First-principles data

Calculations on H incorporated on the O sublattice (site 1 of 4) in GeTi<sub>3</sub>O<sub>8</sub> [P2/m, monoclinic] (6.25% H doping) with DFT-LDA (remark: doubtful: the moment doesn't fit the electron count, so bands are partly filled on this k-mesh) yield a net spin magnetic moment per cell of 0.505 μB and a maximum atom-resolved spin moment of 0.181 μB.
With DFT (PBEsol), we obtain for a Pt atom occupying a Ru lattice site in Ba2LaRuO6 [R-3, no. 148] (on 1 of 4 sublattice sites) (remark: not the ground state) a net spin magnetic moment per cell of 8 μB and a maximum atom-resolved spin moment of 1.486 μB.
Calculations on a neutral vacant Cl site (site 3 of 3) in KMnCl<sub>3</sub> (potassium manganese chloride) [P-1, triclinic] (30 atoms/cell) with DFT (PBEsol) yield a net spin magnetic moment per cell of 0.970 μB and a maximum atom-resolved spin moment of 4.147 μB.
Calculations on Zn incorporated on the Sc sublattice in monoclinic wolframite ScNbO<sub>4</sub> (site fraction 1/8) with DFT (PBEsol) (remark: doubtful) yield a net spin magnetic moment per cell of 0.252 μB and a maximum atom-resolved spin moment of 0.022 μB.
With DFT (r2SCAN), we obtain for Mn incorporated on the Fe sublattice in beta-FeB<sub>4</sub>O<sub>7</sub> (site fraction 1/4) a net spin magnetic moment per cell of 17 μB and a maximum atom-resolved spin moment of 4.348 μB.
With r2SCAN+D3(BJ)-ATM, we obtain for Si incorporated on the Al sublattice (site 1 of 4) in Al<sub>7</sub>P<sub>6</sub>As [Imm2, orthorhombic] (site fraction 1/14) (remark: doubtful) a net spin magnetic moment per cell of 0.297 μB and a maximum atom-resolved spin moment of 0.016 μB.
With SCAN+rVV10, we obtain for Rh incorporated on the vanadium sublattice in high-pressure δ-V<sub>2</sub>O<sub>5</sub> (12.5% Rh doping) a net spin magnetic moment per cell of 2 μB and a maximum atom-resolved spin moment of 0.821 μB.
Calculations on a neutral vacant As site (site 2 of 2) in Ga<sub>4</sub>As<sub>3</sub>Sb [Pmm2, orthorhombic] (32 atoms/cell) with MS0 yield a net spin magnetic moment per cell of 0.926 μB and a maximum atom-resolved spin moment of 0.087 μB.
Calculations on Al incorporated on the Pt sublattice in CaCl2-type PtO<sub>2</sub> (site fraction 1/8) with hybrid DFT (HSE06) (remark: doubtful) yield a net spin magnetic moment per cell of 0.000 μB and a maximum atom-resolved spin moment of 0.000 μB.
Calculations on As incorporated on the Se sublattice in RbFeSe<sub>2</sub> (rubidium iron selenide) [C2/c, monoclinic] (site fraction 1/16) with DFT (r2SCAN) yield a net spin magnetic moment per cell of 1 μB and a maximum atom-resolved spin moment of 3.428 μB.
Calculations on a neutral Sb-on-Pd antisite defect (site 1 of 4) in Cr<sub>2</sub>Pd<sub>9</sub>Sb (chromium palladium antimonide) [P4/mmm, tetragonal] (24 atoms/cell) with DFT (PBEsol) (remark: doubtful) yield a net spin magnetic moment per cell of 12.19 μB.
With TASK, we obtain for As incorporated on the Se sublattice (site 3 of 5) in Cd<sub>6</sub>Se<sub>5</sub>Te [Pm, monoclinic] (site fraction 1/10) (remark: doubtful) a net spin magnetic moment per cell of 0.333 μB and a maximum atom-resolved spin moment of 0.082 μB.
Calculations on Mn substituting for Cu in CuAsSe2 [Pnma] (25% Mn) with MVS (remark: doubtful: the moment doesn't fit the electron count, so bands are partly filled on this k-mesh) yield a net spin magnetic moment per cell of 4.565 μB and a maximum atom-resolved spin moment of 4.305 μB.
With DFT-LDA, we obtain for N incorporated on the O sublattice in Na<sub>2</sub>SO<sub>3</sub> [P-3, trigonal] (site fraction 1/18) a net spin magnetic moment per cell of 1 μB and a maximum atom-resolved spin moment of 0.368 μB.
Calculations on Ga substituting for Zn (site 1 of 2) in MgHgZn2Te4 [I-4] (1 in 8) with SOGGA11 (remark: doubtful) yield a net spin magnetic moment per cell of 0.234 μB and a maximum atom-resolved spin moment of 0.043 μB.
With WC, we obtain for Pb incorporated on the In sublattice in NaMg<sub>2</sub>InSe<sub>4</sub> (sodium magnesium indium selenide) [I-42m, tetragonal] (site fraction 1/5) a net spin magnetic moment per cell of 0.991 μB and a maximum atom-resolved spin moment of 0.176 μB.
With DFT (r2SCAN), we obtain for P incorporated on the O sublattice (3-fold site) in Mg<sub>2</sub>BiAsO<sub>6</sub> [Cmcm, orthorhombic] (8.33% P doping) (remark: doubtful: the k-mesh, or the interpolation on it, may be too coarse) a net spin magnetic moment per cell of 0.500 μB and a maximum atom-resolved spin moment of 0.203 μB.
With TASK, we obtain for Mo substituting for Nb in Ag3NbS2Se2 [Cmm2] (1 in 4) a net spin magnetic moment per cell of 0.999 μB and a maximum atom-resolved spin moment of 0.927 μB.
With DFT (r2SCAN), we obtain for Rh incorporated on the S sublattice (site 1 of 3) in V<sub>5</sub>S<sub>8</sub> (vanadium sulfide) [C2/m, monoclinic] (site fraction 1/16) (remark: doubtful) a net spin magnetic moment per cell of 15 μB and a maximum atom-resolved spin moment of 1.947 μB.
Calculations on a neutral Cu-on-Ag antisite defect in Ag<sub>3</sub>CuF<sub>8</sub> (silver copper fluoride) [R-3m, rhombohedral] (24 atoms/cell) with DFT (r2SCAN) yield a net spin magnetic moment per cell of 0.000 μB and a maximum atom-resolved spin moment of 1.090 μB.
With hybrid DFT (HSE06), we obtain for Hg incorporated on the Cu sublattice in a sheet of CuC<sub>4</sub>N<sub>2</sub>H<sub>4</sub>Cl<sub>2</sub> (site fraction 1/4) (remark: doubtful: two programs disagree under PBEsol) a net spin magnetic moment per cell of 3 μB and a maximum atom-resolved spin moment of 0.701 μB.
With DFT-LDA, we obtain for a neutral vacant As site (site 3 of 5) in InAl<sub>7</sub>P<sub>3</sub>As<sub>5</sub> [Cm, monoclinic] (48 atoms/cell) a net spin magnetic moment per cell of 0.978 μB and a maximum atom-resolved spin moment of 0.194 μB.
Calculations on a neutral vacant F site (site 1 of 3) in a sheet of MgSb<sub>2</sub>F<sub>8</sub> (33 atoms/cell) with DFT (r2SCAN) yield a net spin magnetic moment per cell of 1 μB and a maximum atom-resolved spin moment of 0.166 μB.
Calculations on Cd substituting for Hf in monoclinic HfO2 [P21/c] (12.5% Cd) with DFT (r2SCAN) yield a net spin magnetic moment per cell of 2 μB and a maximum atom-resolved spin moment of 0.476 μB.
With r2SCAN+D3(BJ), we obtain for Sb incorporated on the Sn sublattice (site 2 of 2) in Sn<sub>2</sub>PtS<sub>3</sub>Se<sub>3</sub> [P3m1, trigonal] (site fraction 1/8) (remark: doubtful: the moment doesn't fit the electron count, so bands are partly filled on this k-mesh) a net spin magnetic moment per cell of 0.556 μB and a maximum atom-resolved spin moment of 0.085 μB.
With DFT (PBEsol), we obtain for a neutral vacant O site (site 2 of 3) in huntite-type LaFe<sub>3</sub>B<sub>4</sub>O<sub>12</sub> (40 atoms/cell) (remark: not the ground state) a net spin magnetic moment per cell of 28 μB and a maximum atom-resolved spin moment of 3.811 μB.
With DFT (r2SCAN), we obtain for a neutral vacant Cd site (site 4 of 5) in Cd<sub>5</sub>HgSeTe<sub>5</sub> [P3m1, trigonal] (36 atoms/cell) (remark: doubtful) a net spin magnetic moment per cell of 0.431 μB and a maximum atom-resolved spin moment of 0.036 μB.
Calculations on Mn substituting for Co in Cr2Co [I4/mmm] (1 in 9) with DFT-LDA (remark: doubtful) yield a net spin magnetic moment per cell of 0.020 μB.
With TASK, we obtain for W incorporated on the Si sublattice in SiC<sub>2</sub>N<sub>4</sub> [Pn-3m, cubic] (site fraction 1/8) a net spin magnetic moment per cell of 1.997 μB and a maximum atom-resolved spin moment of 1.266 μB.
With DFT (r2SCAN), we obtain for Cd incorporated on the Na sublattice (site 1 of 2) in Na<sub>2</sub>LiIrCl<sub>6</sub> (sodium lithium iridium chloride) [R3, rhombohedral] (site fraction 1/8) a net spin magnetic moment per cell of 1 μB and a maximum atom-resolved spin moment of 0.196 μB.
With DFT-LDA, we obtain for a neutral Se-on-Ga antisite defect in In<sub>3</sub>GaTeSe<sub>3</sub> [Pmn2<sub>1</sub>, orthorhombic] (32 atoms/cell) a net spin magnetic moment per cell of 1 μB and a maximum atom-resolved spin moment of 0.583 μB.
With PBEsol+SOC, we obtain for a neutral H interstitial in Cs2PdH4 [P42/mnm] (28-atom cell) a net spin magnetic moment per cell of 0.998 μB, a maximum atom-resolved spin moment of 0.312 μB and a maximum on-site orbital magnetic moment (absolute value) of 0.001 μB.